Calculated properties

| Compound | Space group | Case | Method | Formation energy from the elements [eV/atom] | experiment |
|---|---|---|---|---|---|
| rutile PtO2 | - | - | DFT-r2SCAN | -0.59 | PtO2 (phase not stated): formation enthalpy = -133.98 kJ/mol, or -0.46287 eV/atom (298 K) |
| Ti3N4 | P63/m | - | DFT-r2SCAN | -1.52 | - |
| NaAlTi2O6 | P-3 | - | DFT-r2SCAN | -3.07 | - |
| SrY2IrPt | Pmmn | without spin polarization | r2SCAN+rVV10 | -0.81 | - |
| zinc-blende BeSe | - | - | r2SCAN+rVV10 | -0.94 | - |
| BaNH | Ibam | - | r2SCAN+rVV10 | -0.77 | BaNH (Fm-3m): formation enthalpy = -53.8 kcal/mol (298 K) |
| Be2ThSe4 | C222 | - | rev-vdW-DF2 | -1.05 | - |
| LaSbTe | I4/mmm | - | r2SCAN+rVV10 | -1.48 | - |